{"formula": "(311)-oriented L12 NbRu3 surface", "sg": "#221", "case": "film thickness 7.0 Å", "xc": "DFT-HSE06", "remark": "doubtful: it includes the strain energy of another functional's geometry", "surface energy [J/m²]": 2.91}